Simulation summary

ZrSiO4 (space group I41/amd), P on Si's site next to a vacancy of Zr, charge 0, spin 1/2, about C1 symmetry, nucleus: Si with 4 O at 1.60 to 1.70 Å, 1.7 Å from the atom with the most spin by r2SCAN on HSE06 geometries (remark: this charge is never the stable one; the isotropic part lacks core polarization) => isotropic hyperfine constant a(²⁹Si) 34.2 MHz, A_dip(²⁹Si) (A∥ = A_iso + 2A_dip) -0.89 MHz
PtSe2-supported ZrSSe layer (S-Zr-Se bottom to top) in the registry halfway between AbC AcB and AbC BaC, site order bottom to top, uppercase = anion, coherently strained layers by LDA (remark: not checked against measurements) => relative stacking energy (AbC AcB set to zero) 0.96 meV per unit cell, perpendicular distance between facing atomic planes of neighbouring layers 2.970 Å, electrostatic potential of the top vacuum region relative to the bottom one -65.4 mV
splitting of surface-bound Ni(CH2CHCH2)2 into surface-bound Ni(CH2CHCH2)(CH2CHCH) and H on the Al/Ni-terminated (110) face of NiAl already carrying 2.1 CH2CHCH2 adsorbates per square nanometer, surface cell area 0.94 nm² by r2SCAN+rVV10//rev-vdW-DF2 (remark: the same calculation in rev-vdW-DF2 missed its lab check on clean surfaces' barriers; it binds differently on the clean surface) => change in transition-state energy from the clean surface, with both energies relative to the gas 0.43 eV
monoclinic Ga2O3, Mg_Ga–Fe_Ga center, charge +1, spin 3/2, on the Ga site with 6 O at a mean 2.00 Å and the Ga site with 6 O at a mean 2.00 Å, about C1 symmetry, nucleus: O with 1 Fe at 1.83 Å and 2 Ga at 1.91 to 2.05 Å, 1.83 Å from the atom with the most spin by r2SCAN on HSE06 geometries (remark: the ground state is unsure) => e²qQ/h for ¹⁷O -5.56 MHz, Voronoi spin population of the atom 0.103 electrons
amorphous In-Ga-Zn-O (In:Ga:Zn = 2:3:1), Ga atom (bonded to 4 O; 3.34 Å from the defect) at interstitial H (charge +1; as a hydroxyl; nearest metals Ga at 2.3 Å, Ga at 2.5 Å, Ga at 2.5 Å, Ga at 2.9 Å and Zn at 3.0 Å) by LAK on r2SCAN geometries (remark: such values missed their lab check; a learned potential made the glass; includes a lasting rearrangement of the glass) => C_Q (e²qQ/h) of ⁷¹Ga 12.4 MHz
the aqueous oxidation of the Ge-H bond of GeH(SiH3)2-H (a cluster model of SiGe) by HO2⁻, 3 further explicit waters, etchant at 1 mol/L, one-step oxidation by ωB97M-V/SMD//B3LYP-D4 (remark: this method missed its lab check) => reactant complex (RC) electronic energy relative to infinitely separated reactants -24.1 kJ/mol, product complex (PC) electronic energy relative to infinitely separated reactants -384.4 kJ/mol
HfO2/SiO2 bilayer on (001)-oriented Si0.75Ge0.25 epitaxially strained to the Si lattice, Si atom (bonded to 2 H at 1.48 to 1.49 Å, 1 O at 1.64 Å and 1 Ge at 2.39 Å; bonded to the added H; 0.1 Å into the amorphous SiO2 from the Si0.75Ge0.25/SiO2 interface at the channel's lower face) at interstitial H (charge +1; 1.4 Å into the amorphous SiO2 from the Si0.75Ge0.25/SiO2 interface at the channel's lower face) in a stack by HSE06 (remark: one small model of the interface; the alloy is an ordered stand-in; not converged with the cell's size) => ground-state IAO charge of Si 0.79 e
reaction TiCp2(NH)* → TiCp2* + NH* on N/Ti-terminated TiN(100) by r2SCAN+rVV10//rev-vdW-DF2 (remark: the same calculation in rev-vdW-DF2 missed its lab check) => forward activation barrier from the adsorbed reactant 2.49 eV
GeO2 on (001) germanium, Ge atom (bonded to 3 Ge at 2.47 to 2.49 Å; 0.0 Å from the defect's centre; 1.3 Å into the Ge from the interface) at a Ge dangling bond (backed by three Ge) (charge -1; 1.3 Å into the Ge from the interface) in a stack by HSE06 ΔSCF (remark: atoms' shifts narrowly missed their lab check; one small model of the interface) => Ge 2p BE shift (zero at the mean line inside defect-free Ge) -1.05 eV
the Si vacancy on Si-terminated C11b MoSi2(101), ideal cut, lowest-energy termination by r2SCAN (remark: not checked against measurements; this ideal face wouldn't be stable in equilibrium) => Vineyard pre-exponential factor of the jump rate along [010] 35 THz, unstable-mode frequency at the saddle point, [010] hop (magnitude) 3.7 THz
cubic Y2O3, H_i–Al_Y center, charge 0, spin 1/2, on the Y site with 6 O at a mean 2.28 Å, about C1 symmetry, nucleus: Al with 4 O at 1.85 to 1.89 Å, part of the defect, 4.0 Å from the atom with the most spin by r2SCAN on HSE06 geometries (remark: this charge is never the stable one) => aluminum-27 nuclear quadrupole coupling eQV_zz/h -3.24 MHz, Voronoi spin population of the atom 0.000 electrons
HCl* decomposition into Cl* and H* on the Si-terminated (10-12) surface of NbSi2 precovered with 13.7 F atoms per nm², surface cell area 1.53 nm² by RPBE//rev-vdW-DF2 (remark: the surface itself rearranges; the layer rearranges into a higher form than its reference, and a lower one may exist; may include a further rebuilding of the surface; any barrier to entering the layer is left out) => transition-state level on the energy profile, with the gas-phase reactant as zero 0.70 eV
otherwise H-covered AlN(0001), reaction H2O(g) + C2H5* → OH* + C2H6(g) (exchange with a surface group; the molecule's H atom bonds to the surface group's C atom, and the rest of the molecule stays on the surface) at a surface Al atom, H on three top atoms in four, a neighbouring Al bears H, 1.00 nm² cell by transition-state theory on RPBE//r2SCAN+rVV10 (remark: not checked against measurements; the surface rearranged as it relaxed) => log10(k/s⁻¹) from the adsorbed state at 1100 °C 9.9, log10(k/s⁻¹) from the adsorbed state at 1350 °C 10.4, log10(k/s⁻¹) from the adsorbed state at 1600 °C 10.8
hydroxylated anatase TiO2(001) (4.7 terminal OH nm⁻²), reaction O-H* + TiI4 → O-TiI3* + HI (first ligand exchange), 1.28 nm² surface cell by r2SCAN+rVV10 (remark: this method missed its lab check on barriers; a lower path may exist; the saddle may be that of another motion) => activation barrier from an intermediate 1.16 eV, saddle-point energy relative to the separated reactants -0.44 eV, backward barrier from an intermediate 1.27 eV, effective energy barrier including the desorption step (largest climb from any state to any later state) 1.50 eV
HfN (space group Fm-3m), V_N–He complex by RPBE on rescaled r2SCAN geometries (remark: not checked against measurements) => log10 of the vacancy concentration per host atom required to trap 50% of the He at 100 °C -10.7, log10 of the vacancy concentration per host atom required to trap 50% of the He at 400 °C -6.5, log10 of the vacancy concentration per host atom required to trap 50% of the He at 800 °C -4.5
α-quartz SiO2 (space group P3221), Li_i–Ga_Si center, charge -1, spin 1/2, about C1 symmetry, nucleus: Si with 4 O at 1.58 to 1.64 Å, 3.39 Å from the atom with the most spin by HSE06 (remark: this charge is never the stable one) => Voronoi spin population of the atom 0.003 electrons, s-orbital spin population in the atom's PAW sphere 0.002 electrons, atomic p spin population ρp (PAW sphere) 0.001 electrons
monoclinic HfO2 (space group P21/c), W_Hf–Sr_Hf center, charge -1, spin 1/2, about C1 symmetry, nucleus: Sr with 7 O at 2.28 to 2.46 Å, part of the defect, 3.32 Å from the atom with the most spin by r2SCAN on HSE06 geometries => nuclear quadrupole coupling constant of ⁸⁷Sr 46.8 MHz, Voronoi spin population of the atom 0.000 electrons
bare hexagonal La2O3(0001), O atom (in CHO2; bonded to C, and to 2 La of the surface) of reacted HCOOH (split into CHO2 (on La) and H (on O)), coverage 0.83 per nm² by r2SCAN ΔSCF on r2SCAN+rVV10 geometries (remark: not checked against measurements; other products may be lower; a little less sure, as it converged slowly) => O 1s core-level shift (CLS) from the line of O bound to C in gas-phase HCOOH -2.55 eV, screening contribution to the O 1s binding energy shift with respect to O bound to C in gaseous HCOOH -2.00 eV
NH3* → NH2* + H* on Rh(211) precovered with 1.7 hfac nm⁻², 1.78 nm² cell, hfac: hexafluoroacetylacetonate by harmonic transition-state theory on r2SCAN+rVV10//rev-vdW-DF2 (remark: the same calculation in rev-vdW-DF2 missed its lab check on clean surfaces' barriers; the layer has a lower arrangement that the search missed; the search may have missed a lower arrangement of the layer; any barrier to entering the layer is left out; the slab's lower magnetic state isn't used) => log10 of the reactive uptake coefficient at 300 °C, excluding site blocking by the layer 0.0
bond-breaking step Si2H6* → SiH3SiH2* + H* on silicon-precovered ruthenium (10-15), 5.9 Si nm⁻², surface cell area 1.35 nm² by optB88-vdW//rev-vdW-DF2 (remark: not checked against measurements; an adsorbate has partly split; an adsorbed state may be short-lived; it may split as it lands) => energy of reaction with all species adsorbed separately -0.95 eV
aqueous cleavage of the Ti-N bond of Ti(OH)3-NHTi(OH)3 (a cluster model of the oxidised surface of a nitride of Ti) by NH2OH (by its O), 3 extra explicit H2O, [etchant] = 1 M, incoming ligand coordinates to the metal first by LC-ωPBE-D3(BJ)/SMD//B3LYP-D4 (remark: this method missed its lab check; includes the metal's uptake of water; the metal may hold too few waters; forms with a further bridge, which can be much lower, were left out) => free energy of the pre-reaction complex with respect to the isolated reactants at 25 °C -28.6 kJ/mol, ΔG‡(TS1) vs. separated reactants (Ti–O formation + H transfer, 25 °C) -15.5 kJ/mol, Gibbs free energy of the intermediate (bond intact, new non-water ligand on the metal) relative to the separated reactants at 25 °C -34.8 kJ/mol
(10-14) surface of MnCl2, reaction Mn* + Cl* + HCOOH(g) → Mn(HCOO)* + HCl(g) at a top Mn atom (originally bonded to 5 Cl), 1.58 nm² surface cell by r2SCAN+rVV10 (remark: not checked against measurements) => energy of reaction for ligand uptake 0.12 eV
3C-SiC, H_i–C_Si center, 3C polytype, charge 0, spin 1/2, about C3v symmetry, nucleus: C with 1 H at 1.09 Å and 3 Si at 1.85 Å, 2.74 Å from the atom with the most spin by r2SCAN on HSE06 geometries => Voronoi spin population of the atom 0.038 electrons
a-In-Zn-O (cation ratio In:Zn = 1:5), Zn atom (neighbours O at 1.94, 1.95 and 2.02 Å; H at 1.77 Å; nearest metal Zn at 2.70 Å; 1.77 Å from the defect) at an O vacancy holding one H (charge +1; as H on metal; the missing O was bonded to 4 Zn; nearest metals Zn at 1.9 Å, Zn at 1.9 Å, Zn at 2.1 Å, Zn at 2.6 Å and Zn at 3.2 Å) by LAK ΔSCF on r2SCAN geometries (remark: not checked against measurements; a learned potential made the glass; without the cell's charged background, about 0.2 eV higher per unit of positive charge) => core-electron binding energy shift ΔCEBE of Zn 2p from the Zn mean in the defect-free film 0.66 eV